Computed values

According to r2SCAN+rVV10, zinc substituting for indium in hexagonal InTe (P6₃/mmc) (sublattice concentration 1/16) (remark: doubtful: it includes the strain energy of another functional's geometry) has a ΔE_sub of 0.53 eV.
According to PET-OMat-S (machine-learned potential), ruthenium substituting for osmium in tetragonal O₆Os₂Rb (I4₁/amd) (sublattice concentration 1/8) has a ΔE_sub of 0.08 eV.
At the PBE level, germanium substituting for arsenic (site 2 of 2) in orthorhombic Al₄As₃P (Pmm2) (sublattice concentration 1/12) (remark: doubtful: it includes the strain energy of another functional's geometry) shows a ΔE_sub of 1.90 eV.
According to PBE, a tin substitutional in BC8 C (sublattice concentration 1/32) (remark: doubtful: it includes the strain energy of another functional's geometry) has a ΔE_sub of 10.53 eV.
According to PBEsol, bismuth substituting for tellurium (3-fold site) in a sheet of Sb₂SeTe₂ (sublattice concentration 1/14) has a ΔE_sub of 0.76 eV.
According to MACE-MPA-0 (machine-learned potential), oxygen substituting for nitrogen (site 3 of 4) in monoclinic GeMg₂N₄Si (Pc) (sublattice concentration 1/16) has a ΔE_sub of -2.36 eV.
According to optB88-vdW, antimony substituting for silicon (next to 4 Si) in hexagonal GeSi (P-6m2) (sublattice concentration 1/16) (remark: doubtful: it includes the strain energy of another functional's geometry) has a ΔE_sub of 0.82 eV.
At the r2SCAN level, Ga substituting for Si (site 2 of 2) in Si3GeO8 (Cmmm) (1 in 6) shows a ΔE_sub of 4.63 eV.
At the LDA level, fluorine substituting for oxygen (site 2 of 3) in monoclinic MgO₃Si (C2/m) (sublattice concentration 1/18) shows a ΔE_sub of 2.91 eV.
At the PET-MAD-S 1.6 (machine-learned potential) level, chlorine substituting for tellurium in a sheet of HfSTe (sublattice concentration 1/12) shows a ΔE_sub of -1.74 eV.
According to PET-MAD-S 1.6+D3(BJ) (machine-learned potential), As substituting for Se (site 2 of 2) in MoSSe (P-6m2) (1 in 12) has a ΔE_sub of 0.99 eV.
According to PET-MAD-S 1.6 (machine-learned potential), nitrogen substituting for sulfur (next to 3 Nb) in trigonal NbS₂Se₂W (P3m1) (sublattice concentration 1/8) (remark: doubtful: it includes the strain energy of another functional's geometry) has a ΔE_sub of 0.89 eV.
According to LDA, arsenic substituting for selenium in trigonal Se₂V (P-3m1) (doped at 1 in 16, biaxially strained by +1.5% in the (0001) plane) (remark: doubtful: it includes the strain energy of another functional's geometry) has a ΔE_sub of 0.98 eV.
At the PBE level, bismuth substituting for tin in cubic Co₄Nb₄PbSn₃ (P-43m) (sublattice concentration 1/6) (remark: doubtful: it includes the strain energy of another functional's geometry) shows a ΔE_sub of 1.20 eV.
At the r2SCAN level, carbon substituting for nitrogen (site 3 of 3) in monoclinic HfN₃TiZr (C2) (sublattice concentration 1/15) shows a ΔE_sub of 1.47 eV.
According to r2SCAN, sulfur substituting for selenium (3-fold site) in hexagonal Nb₄Se₈V (P6₃/mmc) (sublattice concentration 1/16) has a ΔE_sub of -0.42 eV.
According to SevenNet-l3i5 (machine-learned potential), Sn substituting for Ga (site 2 of 3) in Ga5AlN5P (R3) (1 in 10) has a ΔE_sub of 2.03 eV.
At the r2SCAN level, Zr substituting for Ta (6-fold site) in Ta2NbN3 (P-62c) (1 in 12) shows a ΔE_sub of -1.30 eV.
According to LDA, tin substituting for aluminum in WZ AlAs (sublattice concentration 1/24) (remark: doubtful: it includes the strain energy of another functional's geometry) has a ΔE_sub of 1.72 eV.
According to PBEsol, P substituting for Te (site 2 of 6) in a sheet of Bi2InSbTe6 (1 in 12) has a ΔE_sub of 1.34 eV.
According to MACE-MPA-0+D3(BJ) (machine-learned potential), Au substituting for Zn in rutile ZnF2 (P42/mnm) (1 in 8) (remark: doubtful) has a ΔE_sub of 5.34 eV.
At the PBEsol level, Al substituting for Ga (6-fold site) in Ru3Ga4 (P-1) (under -0.5% of biaxial strain in the (100) plane, 1 in 20) shows a ΔE_sub of -0.18 eV.
According to PBEsol, sulfur substituting for bromine in a sheet of AsBrMo (sublattice concentration 1/12) has a ΔE_sub of -0.69 eV.
According to r2SCAN, oxygen substituting for nitrogen in rhombohedral CHf₂N (R-3m) (sublattice concentration 1/7) has a ΔE_sub of -1.46 eV.
At the WC level, palladium substituting for ruthenium in trigonal Al₆Cu₂Ru (P-3m1) (sublattice concentration 1/4) (remark: doubtful: it includes the strain energy of another functional's geometry) shows a ΔE_sub of -1.19 eV.
According to BLYP, nickel substituting for iron in tetragonal FeNaO₂ (P4₁2₁2) (sublattice concentration 1/8) (remark: doubtful: it includes the strain energy of another functional's geometry) has a ΔE_sub of 2.15 eV.
According to PBE, germanium substituting for arsenic in CuPt-ordered AsGa₂Sb (R3m) (sublattice concentration 1/7) has a ΔE_sub of 0.75 eV.
At the MACE-MPA-0 (machine-learned potential) level, antimony substituting for tin in rhombohedral GeSi₂Sn (R3m) (sublattice concentration 1/7) shows a ΔE_sub of 0.25 eV.
At the PBEsol level, lanthanum substituting for magnesium (site 1 of 3) in trigonal Mg₃O₈Zn₅ (P3m1) (sublattice concentration 1/9) shows a ΔE_sub of 0.09 eV.
According to r2SCAN, O substituting for N (site 6 of 8) in GeSi5N8 (Pm) (1 in 24) (remark: doubtful) has a ΔE_sub of 1.43 eV.
At the PBE+D3(BJ) level, arsenic substituting for selenium in rhombohedral GaInSSe (R3m) (sublattice concentration 1/7) shows a ΔE_sub of 1.41 eV.
At the r2SCAN level, sulfur substituting for carbon in trigonal C₂Mo₃N₂Ti (P-3m1) (sublattice concentration 1/8) (remark: doubtful: it includes the strain energy of another functional's geometry) shows a ΔE_sub of 0.28 eV.